DFT results

formula	space group	functional	remark	result
monoclinic Hf₅TiN₅	C2/m	r2SCAN meta-GGA	-	formation energy -1.72 eV per atom
PdPt3Si4	Pm	r2SCAN meta-GGA	-	states at the Fermi level 0.23 per eV per atom
orthorhombic Hf₃NiP₂	Pnma	r2SCAN meta-GGA	-	formation energy -1.13 eV per atom
orthorhombic samarium manganite	Pnma	r2SCAN+U shifted to the HSE06 gap	4f levels left out	calculated onset above band gap 0.86 eV; onset of direct absorption at 10 per μm 2.87 eV; direct absorption at 589 nm 0.028 per μm; efficiency of an ideal solar cell 0.5 μm thick by direct absorption 7.2 %
monoclinic Rh₄Si₃P	Pm	r2SCAN meta-GGA	-	elastic constant (C46) 2.8 GPa
monoclinic AlWO₄	C2/m	r2SCAN+U	-	hole mass (at 40° from a) 6.2 m_e; hole mass (along b) 8.3 m_e
trigonal BaMgCdAs₂	P3m1	r2SCAN+rVV10	-	mean electron effective mass 0.13 electron masses
C24H30Cd2N2O10	P-1	r2SCAN+rVV10	-	bulk over shear modulus 2.44; longitudinal sound speed 3.87 km/s; transverse sound speed 1.99 km/s; mean sound speed 2.23 km/s; Debye temperature 322 K; minimum lattice thermal conductivity 1.0 W/(m K)